Ga2AlInO6 (R3) / PBEsol / one-third of the trace of the high-frequency dielectric tensor 4.247 / direction-averaged n(0) 2.061 / signed birefringence (nε − nω) -0.054
PtCu intermetallic (#156), cobalt-on-copper substitution (CoCu) (site 2 of 3), Co doping level: 16.7% / r2SCAN / electronic density of states near the Fermi level (within about 0.4 eV) 0.642 states/eV per atom / spin polarisation in the vicinity of the Fermi level -19.43 % / total spin magnetic moment of the cell 2.28 μB / highest spin magnetic moment among all atomic sites 2.112 μB